{"formula": "amorphous HfO2 surface with F at an areal density of 6.7 atoms/nm²", "case": "surface F atom (bonded to Hf; accepting an H bond from Br; 1.5 Å below the adsorbate-free surface's top heavy atom) beside intact adsorbed HBr, coverage 0.84 per nm²", "xc": "HSE06 ΔSCF on r2SCAN+rVV10 geometries", "remark": "its lab check passed, but had no case like this; one small patch, and a learned potential made the glass; the surface is metastable, as it has a lower form; at best metastable, as a reacted form is lower; a bond of the surface opens", "F 1s core ionization energy (relative to the vacuum level of the surface with no adsorbate, calibrated using one experimental peak) [eV]": 691.40}
{"formula": "α-quartz SiO2(0001) with 9.7 geminal silanols per nm², after adding 2.8 HCl per nm²", "case": "one impact of a neutral 50 eV Ar atom, incident along the normal, on a line that passes 1.88 Å from Cl 2.1 Å above the top and 0.48 Å from H 0.6 Å above the top, slab at 0 K, depths below the host's highest atom, negative above it", "xc": "r2SCAN molecular dynamics", "remark": "the total energy wasn't well conserved; one trajectory, not a mean", "ΔE_pot(t = 26.5 fs) [eV]": 9.00, "ΔE_pot(t = 29.8 fs) [eV]": 14.89, "ΔE_pot(t = 52.6 fs) [eV]": 20.45, "ΔE_pot(t = 130.4 fs) [eV]": 29.04, "ΔE_pot(t = 243.5 fs) [eV]": 19.48, "ΔE_pot(t = 314.6 fs) [eV]": 18.40}